First-principles data

compound & space group & case & theory & remark & H − H(P42/nmc) [meV/atom] \\
\hline
HfO2 (hafnia) & No. 29 & at 8 gigapascals & MACE-MPA-0 (machine-learned potential) & - & -19.97 \\
monoclinic zirconium dioxide & - & at 7.5 gigapascals & LDA (VWN) & doubtful: it includes the strain energy of another functional's geometry & 5.360 \\